Calculated properties

Task: estimate the optB88-vdW//rev-vdW-DF2 result for the reaction Rh(CH3C(O)CHC(CH2)O)(CO)2* → Rh(CO)2* + CH3C(O)CHC(CH2)O* on Rh(100) (remark: the same calculation in rev-vdW-DF2 missed its lab check).
Answer: activation barrier relative to the adsorbed reactant 0.41 eV